Compound, Space group, System, Theory, Remark, Result
Sc6IrAs2, P-62m, "(10-10) surface, 6.3 Å film", r²SCAN+D3(BJ)-ATM+SOC, doubtful: it includes the strain energy of another functional's geometry, surface energy 1.1 J/m²
Ga3Al2P3Sb2, Cm, -, SG4, -, volume 23 Å³ per atom
RbScHgBr6, P312, "(11-20) face, film 7.1 angstroms in thickness", PET-OMAD-S (machine-learned potential), -, surface energy 0.1 J/m²
TaTiCo3Ru3, Pm, -, SevenNet-0 (machine-learned potential), -, transverse speed of sound in a polycrystal 2.015 km/s; elastic Debye temperature 286.9 K
ordered SnTe0.5Se0.5, P4/mmm, -, r²SCAN, doubtful: the cell and its end members may not have kept one structure, energy of mixing from SnTe and SnSe in the Fm-3m structure 32.21 meV/atom
K2TlBr3, Immm, "(100) surface, 9.3 Å film", HSE06, -, ionization potential 5.7 eV
Ba3SrRu4O12, Pm, "Sc_Ba (site 2 of 3), 1-in-6 replacement", PBEsol, -, density of states within about 0.4 eV of the Fermi level 0.589 states/eV per atom; spin polarisation near the Fermi level -13.32 %; largest spin moment on one atom 0.787 μB
LiAg2SbS4, I-4, "neutral Ag_Sb, pure-element reservoirs, 32-atom supercell", LAK, doubtful: it includes the strain energy of another functional's geometry, defect formation energy 3.8 eV
Ca3Pd2Au, -, "(110) film, about 7 Å thick, with Cu for the outermost Au", HSE06, -, calculated band gap 0.0 eV
RhZn2Ga, P21/m, -, r²SCAN, -, calculated band gap 0.0 eV
Be2SnSiAs4, I-4, "Cu_Be (site 2 of 2), 1-in-10 replacement", PBEsol+D3(BJ), -, calculated widest gap near the Fermi level 0.587 eV; calculated gap between filled and empty levels 0.000 eV
Na2HgBr4, Cmmm, -, DD-r²SCANH, -, calculated widest gap near the Fermi level 4.279 eV; calculated gap between filled and empty levels 4.279 eV
Ag3TeS3, P21/m, -, r²SCAN, -, lattice constant a 8.097 Å; lattice constant b 4.834 Å; lattice constant c 8.428 Å
NaCl-type ScSe, -, "Na substituting for Sc, 1 in 16", r²SCAN, -, density of states within about 0.4 eV of the Fermi level 0.572 states/eV per atom
CaSn4Se5, Immm, "neutral Va_Sn (site 2 of 2), pure-element reservoirs, 30-atom supercell", TM, doubtful: it includes the strain energy of another functional's geometry, defect formation energy 1.0 eV
Sc4GeS3, I4/mmm, -, r²SCAN, -, lattice constant a 5.291 Å; lattice constant c 10.60 Å; density 3.903 g/cm³; mean distance to the nearest neighbour 2.641 Å; shortest distance between two atoms 2.634 Å